Simulation summary

r2SCAN+rVV10//rev-vdW-DF2 gives the reaction Ir(EtCp)(chd)* → Ir(EtCp)* + chd* on Ir(111) precovered with 5.0 O per nm² (1.61 nm² cell, chd: 1,3-cyclohexadiene) (remark: the same calculation in rev-vdW-DF2 missed its lab check on clean surfaces' barriers; an adsorbed state may be short-lived; the path may rise further; only an estimate, as no saddle converged) an activation barrier from the adsorbed reactant of 0.00 eV.
optB88-vdW//rev-vdW-DF2 gives the reaction Si3H8* → SiH3SiH2* + SiH3* on Si-terminated tetragonal MoSi2(112) precovered with 8.1 Cl per nm² (1.24 nm² cell) (remark: the same calculation in rev-vdW-DF2 missed its lab check on clean surfaces' barriers; the surface itself rearranges; the layer has a lower arrangement that the search missed; the layer rearranges into a higher form than its reference, and a lower one may exist; may include a further rebuilding of the surface; DFT didn't follow the whole path) an activation barrier from the adsorbed reactant of 3.15 eV.
rev-vdW-DF2 gives the surface reaction SiI3OCH(CH3)2* → CH3CH(CH3)O* + SiI3* on C54 TiSi2(131) (Si/Ti termination, a < b < c setting) (remark: this method missed its lab check; an adsorbate has partly split; it probably has a faster way to split) an activation barrier from the adsorbed reactant of 0.48 eV.
optB88-vdW//rev-vdW-DF2 gives SiH2Cl2* → SiHCl2* + H* on I-precovered, Si-terminated Mo3Si(110) (5.9 I/nm²) (A = 1.35 nm²) (remark: the same calculation in rev-vdW-DF2 missed its lab check on clean surfaces' barriers; an adsorbed state may be short-lived) an activation barrier from the adsorbed reactant of 1.19 eV and a reverse activation barrier from the separately adsorbed products of 0.10 eV.
r2SCAN+rVV10//rev-vdW-DF2 gives Si2H6(ads) → SiH3SiH2(ads) + H(ads) on Me-amd-precovered (2.4 nm⁻²) Ru(10-15) (1.69 nm² cell, Me-amd: N,N'-dimethylacetamidinate) (remark: the same calculation in rev-vdW-DF2 missed its lab check on clean surfaces' barriers; an adsorbate has partly split; an adsorbed state may be short-lived; it may split as it lands) an activation barrier from the adsorbed reactant of 0.08 eV.
r2SCAN+rVV10//rev-vdW-DF2 predicts that the reaction CF3C(O)CC(CF3)O* → CF2C(O)CC(CF3)O* + F* on Rh(100) (remark: the same calculation in rev-vdW-DF2 missed its lab check) has an activation barrier from the adsorbed reactant of 1.01 eV.
rev-vdW-DF2 gives the elementary step (CH3)3CNH2(ad) → CH3C(CH2)(CH3)NH2(ad) + H(ad) on acac-modified Mo(110) (ligand density 2.3 nm⁻²) (1.75 nm² cell, acac: acetylacetonate) (remark: this method missed its lab check on clean surfaces' barriers; the layer has a lower arrangement that the search missed) an activation barrier from the adsorbed reactant of 0.74 eV.
r2SCAN+rVV10//rev-vdW-DF2 gives the reaction SiF3N(CH3)2* → N(CH3)2* + SiF3* on Co/Si-terminated CoSi2(110) (remark: the same calculation in rev-vdW-DF2 missed its lab check; a lower path, on which other bonds change too, may exist) an activation barrier from the adsorbed reactant of 0.68 eV and an energy of the transition state relative to the gas-phase reactant of -0.06 eV.
RPBE//rev-vdW-DF2 gives surface decomposition of CH3CCHC(CH2)O* to CH2CCHC(CH2)O* + H* on the Al termination of NiAl(100) an activation barrier from the adsorbed reactant of 0.69 eV.
optB88-vdW//rev-vdW-DF2 gives the reaction CHNH* → HCN* + H* on Al-terminated D023-ZrAl3(110) (remark: the same calculation in rev-vdW-DF2 missed its lab check) an activation barrier from the adsorbed reactant of 1.25 eV.
optB88-vdW//rev-vdW-DF2 gives the reaction Cu(dmap)2* → Cu(CH3N(CH3)CH2CH(CH2)O)(dmap)* + H* on Al-terminated θ-CuAl2(001) precovered with 16.4 H per nm² (1.83 nm² cell, dmap: 1-dimethylamino-2-propoxide) (remark: the same calculation in rev-vdW-DF2 missed its lab check on clean surfaces' barriers; the surface itself rearranges; a bond is so stretched that an adsorbate may be little more than its pieces; the layer rearranges into a higher form than its reference, and a lower one may exist; an adsorbed state may be short-lived; it may split as it lands; the barrier may be far too high, as the path may not begin at the reactant's lowest pose; may include a further rebuilding of the surface) an activation barrier from the adsorbed reactant of 3.46 eV.